{"formula": "amorphous La2Hf2O7 network", "case": "reaction Hf-O + H2 → Hf-H + H-O of one molecule with one Hf-O bond, one site chosen for a low-lying TS, bond length 1.98 Å, attacked Hf neighbors: 6 O, leaving O neighbors: 1 Hf + 2 La, angles to the bond: 106°, 128°", "xc": "r2SCAN+rVV10", "remark": "a learned potential made the glass; other bonds change too; the attacked bond doesn't fully break; the energy may include a settling of the glass", "zero-point contribution to the energy of reaction (referenced to the isolated molecule and pristine glass) [eV]": 0.23}
{"formula": "unsupported (110) thin film of fluorite-structured CeO2 (Fm-3m) with 8 cation layers", "case": "both in-plane lattice parameters strained by +2%, bare faces", "xc": "HSE06 on r2SCAN+rVV10 geometries", "remark": "not checked against measurements; the k-mesh can miss a band edge", "ionisation energy I (mean of top and bottom faces) [eV]": 5.70, "E_vac − E_CBM averaged over both faces [eV]": 2.71, "calculated VBM–CBM gap (counting any surface states) [eV]": 2.99}
{"formula": "vapor-phase ligand metathesis of TiHCl3 with SiH4 giving TiH2Cl2 and SiH3Cl", "xc": "CCSD(T)//ωB97X-D3(BJ)", "remark": "not checked against measurements", "298 K reaction enthalpy [kJ/mol]": 117.4}
{"formula": "Nb4N3", "sg": "I4/mmm", "case": "Ni migration by the vacancy mechanism, on Nb's site, paired with a vacancy of Nb, rich limits set by the pure elements or spontaneous vacancies, ignoring other compounds", "xc": "optB86b-vdW on r2SCAN geometries", "remark": "the same calculation in r2SCAN missed its lab check; a lower path may be missing; diffusion in real samples may be far faster", "Nb-rich activation energy for diffusion via equilibrium vacancies [eV]": 4.99, "N-rich activation energy for diffusion via equilibrium vacancies [eV]": 2.98}
{"formula": "cubic ScAl", "sg": "Pm-3m", "case": "vacancy-mediated tungsten diffusion, starting from W_Sc + V_Sc, lowest-energy pair with W moved to the Al site", "xc": "DFT-r2SCAN", "Bader charge on W at the saddle point [e]": -2.83, "W magnetic moment at the saddle point [μB]": 0, "defect relaxation volume in the saddle-point configuration [Å³]": -14.8, "shortest W-Al interatomic distance at the saddle point [Å]": 2.62, "shortest W-Sc interatomic distance at the saddle point [Å]": 2.88}
{"formula": "amorphous SiO2 surface with 4.1 OH groups per nm²", "case": "band of the bend of CH bonded to two C and Hf (the 2nd highest in wavenumber of 6 such; one mode per cell) at the reacting site before the step O-H* + (O)2Hf(C5H5)(NMe2)* → (O)3Hf(C5H5)* + HNMe2 (earlier: HfCp(NMe2)3 binds at O-H and loses NMe2 as HNMe2, then the grafted group loses NMe2 as HNMe2 to another O-H), 1.5 nm² surface cell", "xc": "r2SCAN+rVV10", "remark": "not checked against measurements; one small patch, and a learned potential made the glass", "infrared intensity I⊥ (per cell, field perpendicular to the surface plane) [km/mol]": 0.0}
{"formula": "a single Nb adatom on Ni(100)", "xc": "transition-state theory on r2SCAN+rVV10 with RPBE's prefactor", "remark": "this method missed its lab check on barriers; the prefactor is assumed, and may be tenfold off", "adatom-surface atom exchange rate per path at 25 °C [s⁻¹]": 7.5e-07, "adatom-surface atom exchange rate per path at 100 °C [s⁻¹]": 0.0041, "adatom-surface atom exchange rate per path at 250 °C [s⁻¹]": 75, "adatom-surface atom exchange rate per path at 400 °C [s⁻¹]": 17000}
{"formula": "reaction Ni(CO)4* → Ni(CO)3* + CO* on Ni-terminated δ-Ni2Si(100) (axes b < a < c) precovered with 4.8 I per nm²", "case": "supercell area of 1.05 nm²", "xc": "r2SCAN+rVV10//rev-vdW-DF2", "remark": "the same calculation in rev-vdW-DF2 missed its lab check on clean surfaces' barriers; the layer rearranges into a higher form than its reference, and a lower one may exist; it may split as it lands; the saddle has no imaginary mode on a rigid slab", "Ea from the adsorbed reactant [eV]": 0.05}
{"formula": "monoclinic ZrO2", "sg": "P21/c", "case": "Tc on Zr's site, charge -3, spin 1, about C1 symmetry, nucleus: Tc with 4 O at 1.98 to 2.13 Å and 2 Zr at 2.71 to 2.75 Å, part of the defect and with the most spin", "xc": "DFT-HSE06", "remark": "transition-metal guests' couplings missed their lab check; this charge is never the stable one; the ground state is unsure; the orbital term is left out, and may be large", "isotropic ⁹⁹Tc hyperfine coupling a [MHz]": -305, "technetium-99 anisotropic hyperfine coupling b (A∥ = a + 2b) [MHz]": 66.5}
{"formula": "atomic N adsorbed on GaN(0001), with three F for every four top Ga atoms", "case": "coverage 0.95 per nm²", "xc": "r2SCAN+rVV10", "remark": "the slab has an unscreened polarization field; a bond of the surface opens", "net charge of the adsorbed species by Bader partitioning [e]": -0.71, "vacuum level shift upon adsorption [eV]": 0.04, "magnitude of the net Hirshfeld spin moment on the adsorbate [μB]": 0.55}
{"formula": "dissociation of adsorbed SiH3Cl into SiH3* and Cl* on Si-terminated NbSi2(10-12) bearing 7.8 CH3 per nm²", "case": "supercell area of 1.53 nm²", "xc": "r2SCAN+rVV10//rev-vdW-DF2", "remark": "the same calculation in rev-vdW-DF2 missed its lab check on clean surfaces' barriers; the barrier may be too high, as the path starts above the reactants' lowest state; the surface itself rearranges; the layer rearranges into a higher form than its reference, and a lower one may exist; may include a further rebuilding of the surface; the barrier may be too low, as DFT didn't follow the whole path", "transition-state energy referenced to the vapor-phase reactant [eV]": 0.49, "transition-state destabilization relative to the clean surface, both energies referenced to the gas (positive = less stable) [eV]": 1.29}
{"formula": "orthorhombic HfO2", "sg": "Pca21", "case": "complex of a hydrogen interstitial defect and aluminum replacing hafnium, charge -1, spin 1/2, about C1 symmetry, nucleus: Al with 6 O at 1.87 to 2.04 Å, part of the defect, 3.9 Å from the atom with the most spin", "xc": "DD-PBE0 on HSE06 geometries", "remark": "this charge is never the stable one; the electron may be partly the host's own; the isotropic part lacks core polarization", "²⁷Al isotropic hyperfine coupling constant [MHz]": 1.20, "b(²⁷Al) = (A∥ − A_iso)/2 [MHz]": 0.34}
{"formula": "antipolar orthorhombic (Pbca) ZrO2 with Ga on 6.25% of the cation sites and V on 6.25% of the cation sites", "case": "stress-free, one quasi-random Zr28Ga2V2O64 cell", "xc": "HSE06 on r2SCAN+rVV10 geometries", "remark": "not checked against measurements", "calculated VBM–CBM gap (counting any defect levels) [eV]": 3.20}
{"formula": "cubic TiN", "sg": "Fm-3m", "case": "free-standing [100] nanowire (d = 1.6 nm), 90 atoms per unit cell, composition Ti45N45, T = 300 K, transport along the wire axis", "xc": "RPBE on rescaled r2SCAN geometries", "remark": "not checked against measurements", "ballistic conductance Gb [G₀]": 26.9, "ballistic Landauer conductance per cross-sectional area G/A [×10¹⁵ S/m²]": 1.01, "(G_bal/A)/(G_bal/A)_bulk": 0.921, "conductivity relative to bulk at the same constant relaxation time": 0.663}
{"formula": "non-crystalline In-Ga oxide of metal composition In:Ga = 1:1", "case": "O atom (bonded to 2 In and 1 Ga; 3.93 Å from the defect) at interstitial H (charge -1; as a hydroxyl; nearest metals In at 2.5 Å, In at 2.5 Å, In at 2.6 Å, In at 2.8 Å and Ga at 3.0 Å)", "xc": "LAK on r2SCAN geometries", "remark": "such values missed their lab check; a learned potential made the glass; metals trap two of the electrons, and in HSE06 such forms are almost never as stable as charge +1; includes a lasting rearrangement of the glass", "¹⁷O C_Q [MHz]": 4.67}
{"formula": "alpha-TeO2", "sg": "P41212", "case": "vanadium (V, which isn't a vacancy) on Te's site", "xc": "DFT-r2SCAN", "nearest-neighbour distance dNN of V (neighbour: O), charge +1 [Å]": 1.66, "displacement of V from the lattice site in charge state +1 [Å]": 0.32, "nearest-neighbour distance dNN of V (neighbour: O), charge 0 [Å]": 1.74, "displacement of V from the lattice site in charge state 0 [Å]": 0.38, "nearest-neighbour distance dNN of V (neighbour: O), charge -2 [Å]": 1.77, "displacement of V from the lattice site in charge state -2 [Å]": 0.19}
{"formula": "a-InGaZnO (In:Ga:Zn = 1:1:4)", "case": "O atom (bonded to 1 Ga and 2 Zn; 3.72 Å from the defect) at interstitial H (charge -1; as a hydroxyl; nearest metals Ga at 2.5 Å, Zn at 2.6 Å, Zn at 2.6 Å, Zn at 2.9 Å and Ga at 2.9 Å)", "xc": "LAK on r2SCAN geometries", "remark": "such values missed their lab check; a learned potential made the glass; it may ionize in a larger cell; metals trap two of the electrons, and in HSE06 such forms are almost never as stable as charge +1", "¹⁷O C_Q [MHz]": 3.90}
{"formula": "vapor-phase ligand metathesis of GeH2(CH2CH3)2 with Zn(C2H5)2 giving GeH(CH2CH3)3 and ZnH(C2H5)", "xc": "ωB97M-V//ωB97X-D3(BJ)", "remark": "not checked against measurements", "298 K reaction enthalpy [kJ/mol]": -16.7, "reaction free energy ΔG at 100 °C and 1 bar [kJ/mol]": -10.9, "reaction free energy ΔG at 200 °C and 1 bar [kJ/mol]": -9.7, "reaction free energy ΔG at 300 °C and 1 bar [kJ/mol]": -8.5, "reaction free energy ΔG at 400 °C and 1 bar [kJ/mol]": -7.5}
{"formula": "oxidative addition reaction Ru(CH2CHCH2)2 + CH3OH → RuH(CH2CHCH2)2(CH3O) in the gas phase", "xc": "PW6B95-D3(BJ)//ωB97X-D3(BJ)", "remark": "the same calculation in ωB97M-V missed its lab check on activation energies", "activation enthalpy at 298 K relative to the separated reactants on the singlet surface [kJ/mol]": 32.5}
{"formula": "gaseous SnH2(PMe3)", "case": "name: dihydrido(trimethylphosphine)tin", "xc": "G0W0@ωB97X-D3(BJ)//ωB97X-D3(BJ)", "remark": "not checked against measurements", "binding energy of occupied level 8 counted down from the HOMO, degenerate levels counted once [eV]": 15.6, "binding energy of occupied level 9 counted down from the HOMO, degenerate levels counted once [eV]": 16.0, "binding energy of occupied level 10 counted down from the HOMO, degenerate levels counted once [eV]": 18.6, "binding energy of occupied level 11 counted down from the HOMO, degenerate levels counted once [eV]": 23.2, "binding energy of occupied level 12 counted down from the HOMO, degenerate levels counted once [eV]": 25.1}
{"formula": "Pca2₁ HfO2 with 3.12% Al on cation sites and 1.56% H on anion sites", "case": "zero pressure, one Hf31AlO63H SQS", "xc": "DFT-PBEsol", "remark": "not checked against measurements", "polycrystalline bulk modulus in the Hill approximation [GPa]": 213, "Hill shear modulus, GH [GPa]": 110}
{"formula": "Al(CH3)2 on θ-CuAl2(101), Al/Cu termination", "xc": "r2SCAN+rVV10//rev-vdW-DF2", "remark": "the same calculation in rev-vdW-DF2 missed its lab check", "ΔEf (vs. Al(s), CH4(g), H2(g)) [eV]": 0.55}
{"formula": "diamond-cubic Ge", "sg": "Fd-3m", "case": "complex of a lattice vacancy and a nitrogen substitutional, at the measured lattice, charge 0, spin 1/2, about Cs symmetry, nucleus: Ge with 4 Ge at 2.45 to 2.47 Å, 2.47 Å from the atom with the most spin, mean of 2 alike", "xc": "DFT-HSE06", "remark": "probably depends on the cell's size; sensitive to the k-mesh", "site spin magnetisation (Voronoi-cell integration) [electrons]": 0.046, "spin-up minus spin-down s occupation in the atom's PAW sphere [electrons]": 0.002, "integrated p spin density inside the atomic PAW sphere [electrons]": 0.019, "Nd↑ − Nd↓ in the atom's PAW sphere [electrons]": 0.003}
{"formula": "amorphous In-Ga-Zn oxide (In:Ga:Zn = 3:2:1)", "case": "O atom (bonded to 4 In; 3.22 Å from the defect) at an O vacancy holding one H (charge -1; as H on metal; the missing O was bonded to 2 In, 1 Ga and 1 Zn; nearest metals Ga at 2.1 Å, In at 2.1 Å, Zn at 2.5 Å, In at 2.5 Å and In at 3.6 Å)", "xc": "HSE06 on r2SCAN geometries", "remark": "such values missed their lab check; a learned potential made the glass; metals trap two of the electrons, and in HSE06 such forms are almost never as stable as charge +1; includes a lasting rearrangement of the glass", "¹⁷O C_Q [MHz]": 2.43}